We ran LDA on the (11-20) surface plane of hexagonal AlBaSi (space group P-6m2, No. 187) (10.7 Å film) and found that its electron work function is 3.29 eV. When a sheet of CdGeCl6 (space group R3) (1 layer) is calculated with HSE06@PBE, the ionization potential (IP) is 8.72 eV. We ran PBE on Cs3OCl (space group P63/mmc) and found that its density ρ is 3.851 g/cm^3, its mean nearest-neighbour distance is 3.050 Å, its a is 7.867 Å, its cell length c is 7.243 Å and its mean interatomic distance between chlorine and its 12 nearest neighbouring atoms is 4.131 Å. We ran PET-MAD-S 1.6 (machine-learned potential) on orthorhombic SnGeSc4Te8 (space group C222, No. 21) and found that its average volume per atom is 30.4 Å³ per atom. We ran PET-OMat-S (machine-learned potential) on Co substituting for Pd in PtPdSi (space group I-4m2) (1 in 8) and found that its substitutional energy is 0.42 eV. We ran PET-OMat-S (machine-learned potential) on Nb substituting for Mo in TiMoSeTe3 (space group P3m1) (1 in 4) (remark: doubtful: it includes the strain energy of another functional's geometry) and found that its substitutional energy is -0.49 eV. We ran PBE on the (110) surface of TiAl (space group Pmmm) (9.5 Å film) and found that its electron work function is 4.28 eV. We ran LDA on a 2D sheet of monoclinic TaInS2Se2 (space group Pm, No. 6) (2 layers) (remark: doubtful) and found that its electron work function is 5.77 eV. We ran PBEsol on the (110) surface of Pd (space group Fm-3m) (21.9 Å film) and found that its surface energy γ is 2.11 J/m². As measured, Pd (fcc, Fm-3m) has a mean surface energy of 2.1 J/m². We ran r2SCAN+D3(BJ) on a 2D sheet of monoclinic Ga5InTe6 (space group Cm, No. 8) (2 layers) and found that its mean nearest-neighbour distance is 2.576 Å, its vertical distance between the top and bottom atoms is 13.32 Å and its average spacing between adjacent layers is 7.749 Å. When P substituting for S in Al2SeS (space group P-6m2) (1 in 8) is calculated with PBE+D3(BJ) (remark: doubtful), the total magnetic moment per cell is 0.997 μB. We ran PBE0@PBE on cubic NbKO3 and found that its calculated band gap is 4.09 eV. We ran PBEsol on SnGe2N4 (space group Pm) and found that its Debye temperature from elastic wave velocities is 441.5 K. We ran MACE-MPA-0+D3(BJ) (machine-learned potential) on triclinic SnZn2Na4GeO8 (space group P-1, No. 2) and found that its Hill shear modulus is 63.28 GPa, its VRH-averaged elastic modulus E is 159.3 GPa, its highest zone-center phonon frequency of the computed cell is 601.9 cm-1, its mixing enthalpy with respect to C2/m Na2ZnGeO4 and C2/m Na2ZnSnO4 is 4.020 meV per atom, its Poisson's ratio (Voigt–Reuss–Hill average) is 0.259 and its polycrystalline longitudinal sound velocity is 6.187 km s⁻¹. We ran PBE+D3 on monoclinic Au3CdP6 (space group C2, No. 5) and found that its average DOS within approximately ±0.4 eV of the Fermi level is 0.271 states/eV per atom. When the (010) surface of ZrTi2FeNi2 (space group P21/m) (8.2 Å film) is calculated with PBEsol (remark: doubtful), the surface energy γ is 2.26 J/m². We ran PBEsol on a rhenium dopant on a molybdenum site in a sheet of MoS2 (8.33% Re) and found that its vertical distance between the top and bottom atoms is 3.107 Å, its average bond length at the dopant site (6 nearest neighbors) is 2.369 Å and its relative variation of the area per atom is 0.819 %. We ran PBE on the (11-20) surface plane of trigonal ordered Cd0.5Zn0.5Te (space group P3m1, No. 156) (6.8 Å film) and found that its ionization potential (IP) is 5.46 eV. We ran PET-OMat-S (machine-learned potential) on the (1 1 0) surface plane of B2 CoFe (8.0 Å film) and found that its surface energy γ is 2.32 J/m². When the (11-20) surface plane of rhombohedral ZnSiN2 (space group R3m, No. 160) (9.2 Å film) is calculated with PET-OMAD-S (machine-learned potential), the surface energy γ is 1.15 J/m². We ran PET-OMat-S+D3(BJ) (machine-learned potential) on a 2D sheet of orthorhombic GeAsSe (space group Pnna, No. 52) (2 layers) and found that its cleavage energy is 0.33 J/m². When the (0 1 0) surface plane of monoclinic HgCd2MgSe4 (space group Cm, No. 8) (6.4 Å film) is calculated with PBEsol, the calculated band gap is 1.51 eV. We ran PBEsol on a carbon dopant on a nitrogen site (next to 3 Hf and 3 Ti) in rhombohedral ordered Hf0.25Ti0.75N (space group R-3m, No. 166) (1 in 16) and found that its average DOS within approximately ±0.4 eV of the Fermi level is 0.372 states/eV per atom. When the (11-20) surface plane of trigonal ordered Ga0.5Al0.5N (space group P3m1, No. 156) (9.5 Å film) is calculated with PBEsol+D3(BJ), the E_vac − E_CBM is 3.63 eV. We ran HSE06 on orthorhombic SnPb2Se2Te (space group Imm2, No. 44) and found that its calculated minimum vertical band gap is 0.317 eV. We ran HSE06@PBE on 2H-PbI2 (under -0.75% of biaxial strain in the (0001) plane) and found that its calculated largest gap near EF is 2.793 eV and its calculated E_LUMO − E_HOMO is 2.793 eV. In the lab, unstrained PbI2 (P-3m1) shows a band gap of 2.3 eV. When trigonal ordered Mg0.5Zn0.5Se (space group P3m1, No. 156) is calculated with LDA (remark: doubtful: it includes the strain energy of another functional's geometry), the E_form is -0.93 eV atom⁻¹. We ran PBEsol on the (11-20) surface of AlBSb2 (space group R3m) (4.0 Å film) and found that its surface energy γ is 0.50 J/m². We ran r²SCAN on N substituting for C in Si7C (space group P-1) (1 in 4) and found that its average DOS within approximately ±0.4 eV of the Fermi level is 0.113 states/eV per atom. When the (110) surface of β-brass (CuZn) (space group Pm-3m) (10.3 Å film) is calculated with PBE+D3, the average DOS within approximately ±0.2 eV of the Fermi level is 0.343 states/eV per atom. When a phosphorus dopant on a sulfur site (site 2 of 3) in trigonal SnSSe (space group P3m1, No. 156) (1 in 12) is calculated with PBE+D3(BJ), the total magnetic moment per cell is 0.999 μB and the largest single-site spin moment (m_max) is 0.201 μB. We ran PBEsol on Ni4GeSi3 (space group R3) and found that its average DOS within approximately ±0.4 eV of the Fermi level is 0.382 states/eV per atom.